Computed values

orthorhombic BaLaBiO4 [Imma] by HSE06 -> computed minimum direct band gap 3.35 eV, computed band gap with SOC 2.67 eV, computed E_g^dir (with SOC) 2.96 eV
orthorhombic SrLa2Mg [Immm] by r2SCAN -> worst-axis ρ_0λ 30.3 ×10⁻¹⁶ Ω m²